DFT results

| formula | symmetry | case | method | remark | CBM depth below vacuum [eV] |
|---|---|---|---|---|---|
| GaInSSe | - | neutral V_S center in a sheet, 36-atom cell | r²SCAN | doubtful | 4.34 |
| BiFS2Sr | P4/nmm | 2D form, 1 layer | optB88-vdW | - | 4.50 |
| alpha-AlH3 (11-20) | - | 6.7 Å film | PBEsol+D3(BJ) | - | 4.26 |
| S4SnTi (1 1 0) | Imma | 5.1 Å film | PBE | - | 5.17 |